Simulation summary

We ran r2SCAN on r2SCAN+rVV10 geometries on a surface Mo atom (bonded to 10 Mo, and to O and C of the adsorbate; level with the adsorbate-free surface's top heavy atom; one of 2 alike) beside intact adsorbed Co(CO)3(NO) on bare (110)-oriented molybdenum surface (coverage 0.89 per nm²) and found that its ground-state Bader charge of Mo is 0.29 e and its final-state partial charge on Mo from Bader analysis, including the charge of the core hole is -0.15 e.

We ran DFT (r2SCAN) on Se on S's site next to a vacancy of S in 2H-MoS2 (P63/mmc) (2H polytype, at the measured lattice, charge 0) and found that its Bader charge of one Mo atom 3.6 Å from the defect center is 1.08 e, its Bader charge of one Mo atom 3.7 Å from the defect center is 1.19 e, its 2-atom average of the S net atomic charge (Bader) at 4.1 Å from the defect center is -0.64 e, its 3-atom average of the S net atomic charge (Bader) at 4.2 Å from the defect center is -0.62 e, its Bader charge of one S atom 4.6 Å from the defect center is -0.64 e and its Bader charge of one S atom 4.8 Å from the defect center is -0.63 e.